| crystal | system | theory | remark | result |
|---|---|---|---|---|
| amorphous In-Ga-Zn oxide (In:Ga:Zn = 2:1:3) | Zn atom (bonded to 4 O; 3.49 Å from the defect) at an O vacancy (charge 0; the missing O was bonded to 3 In and 1 Zn; nearest metals Zn at 1.9 Å, In at 1.9 Å, In at 2.1 Å, In at 2.3 Å and Ga at 3.3 Å) | r²SCAN | such values missed their lab check; a learned potential made the glass | ⁶⁷Zn quadrupolar coupling constant C_Q 12.8 MHz; EFG tensor asymmetry 0.89 |
| a-Ga-Zn-O (cation ratio Ga:Zn = 1:5) | Zn atom (bonded to 4 O; 3.49 Å from the defect) at an O vacancy holding two H (charge 0; as two H on metals; the missing O was bonded to 1 Ga and 3 Zn; nearest metals Zn at 1.6 Å, Ga at 2.0 Å, Zn at 2.2 Å, Zn at 2.3 Å and Ga at 3.3 Å) | r²SCAN | such values missed their lab check; a learned potential made the glass | ⁶⁷Zn quadrupolar coupling constant C_Q 20.8 MHz; EFG tensor asymmetry 0.60 |
| a-In-Zn-O (cation ratio In:Zn = 1:2) | Zn atom (bonded to 4 O; 2.55 Å from the defect) at an O vacancy holding two H (charge 0; as two H on metals; the missing O was bonded to 2 In and 2 Zn; nearest metals Zn at 1.9 Å, In at 2.4 Å, Zn at 2.6 Å, In at 2.8 Å and Zn at 3.0 Å) | HSE06 on r²SCAN geometries | such values missed their lab check; a learned potential made the glass; the sign means little, as η is near 1 | ⁶⁷Zn quadrupolar coupling constant C_Q -18.7 MHz |
| amorphous Ga-Zn oxide (Ga:Zn = 1:2) | Zn atom (bonded to 4 O at 1.84 to 2.14 Å), defect-free, quenched sample 7 | r²SCAN | such values missed their lab check; a learned potential made the glass; the sign means little, as η is near 1 | ⁶⁷Zn quadrupolar coupling constant C_Q 26.4 MHz; EFG tensor asymmetry 0.98 |